Calculated properties

compound; space group; case; functional; remark; result
GaAl3N4; Amm2, No. 38; -1% (001) biaxial strain; DFT-PBEsol; -; volume 10.6 Å³ per atom
CrHfAs2; P-3m1; +2% biaxial strain in the (0001) plane, other dimensions held; r2SCAN+SOC; -; net moment 0.00 μB per atom
InGaN2; P-4m2, No. 115; +2% (100) biaxial strain; DFT-r2SCAN; -; "energy relative to the unstrained cell 10.47 meV/atom; mean in-plane stress, positive in tension 6.355 GPa"
Ti5MoCo4; P4/mmm, No. 123; +0.75% (110) biaxial strain; MACE-MPA-0 (machine-learned potential); -; lowest optical phonon at the zone centre (negative if imaginary) 54.46 cm⁻¹
LaIrNi; P-6m2; -; BLYP; -; energy of formation -0.75 eV per atom
Mg4IrCu; I422, No. 97; under 5 GPa; DFT-r2SCAN; -; volume 16.9 Å³ per atom
HfMoGe4; C2/m, No. 12; -; PET-OMat-S (machine-learned potential); -; "shear modulus (Hill average) 88.95 GPa; Young's modulus (Hill average) 215.5 GPa; Poisson's ratio (Hill average) 0.211; longitudinal speed of sound in a polycrystal 5.094 km/s; transverse speed of sound in a polycrystal 3.082 km/s; elastic Debye temperature 396.8 K"
TaPt2; Immm, No. 71; -; PET-OMat-S (machine-learned potential); without LO-TO splitting; top optical phonon 166 cm⁻¹